We ran DFT (PBEsol) on ordered K0.5Li0.5NbO3 (R32) and found that its lattice parameter along the a axis is 5.477 angstrom, its c is 13.75 angstrom, its ρ is 4.574 g/cm3, its average nearest-neighbor distance ⟨dNN⟩ is 2.068 angstrom, its d_min(Nb–first shell) is 1.970 angstrom and its distance from Nb to its farthest first-shell neighbor is 1.998 angstrom.

When Br1 Cl1 In1 K1 (P4mm) is calculated with DFT (r2SCAN), the computed smallest valence-to-conduction band gap at the same k-point is 3.288 eV.

We ran DFT (PBE) on ordered Ba0.5Sr0.5TiO3 (Fm-3m) (+1.5% biaxial strain parallel to (001)) and found that its strain-induced change in total energy is 5.241 meV atom⁻¹ and its mean biaxial stress (tension positive) is 4.579 GPa.

We ran DFT (LDA) on MoC (P3m1) (+3% biaxial strain in the (0001) plane, other dimensions held) and found that its average nearest-neighbor distance ⟨dNN⟩ is 2.064 angstrom, its d_min(C–first shell) is 2.029 angstrom and its distance from C to its farthest first-shell neighbor is 2.205 angstrom.

We ran GW (G0W0 from PBE) on Au1 O6 Sc1 Sn2 (Pmm2) (P = 2.5 GPa) and found that its computed band gap is 1.8 eV.

When S2 Sn3 (P21/m) is calculated with DFT (PBE) (remark: doubtful), the DOS near EF (about ±0.2 eV) is 0.173 states/eV per atom.

We ran MACE-MPA-0 (machine-learned potential) on ordered CoGe0.25Si0.75 (R3) (+0.5% uniaxial deformation along [0001]) (remark: without LO-TO splitting) and found that its highest optical phonon frequency at Γ is 402 cm⁻¹.

When Y3Sc2InSb6 (P3m1) is calculated with PET-OMAD-S (machine-learned potential) (remark: without LO-TO splitting), the highest optical phonon frequency at Γ is 224 cm⁻¹.

When ordered Mg0.75Zn0.25O (R-3m) (-1.5% biaxial strain parallel to (10-10)) is calculated with DFT (PBEsol), the computed band gap is 3.4 eV.

When WMo2VS8 (Pmm2) (-1.5% biaxial strain in the (100) plane) is calculated with PBE+D3(BJ), the DOS near EF (about ±0.4 eV) is 0.244 states/eV per atom, the strain-induced change in total energy is 4.184 meV atom⁻¹ and the mean biaxial stress (tension positive) is -2.469 GPa.

When As2 Mg4 S1 (P-6m2) (50% unlike-species pairs, P-6m2 ordering) is calculated with PET-OMat-S (machine-learned potential), the average volume per atom is 27 Å³ per atom.

We ran PET-OMat-S (machine-learned potential) on C1 Si7 (Cm) (-1.5% biaxial strain parallel to (001)) and found that its strain-induced change in total energy is 4.720 meV atom⁻¹ and its mean biaxial stress (tension positive) is -2.993 GPa.